Calculated properties

When Ca9SiSb2N2 (P-3m1) (wavelength: 589) is calculated with HSE06 with independent particles, the absorption coefficient α at λ = 589 nm from the HSE06 band structure is 28.25 per μm and the ε_∞ (HSE06-IPA) is 9.87. We ran r2SCAN on ZnW2O5 (#65) and found that its total magnetic moment per atom is 0.00 Bohr magnetons per atom.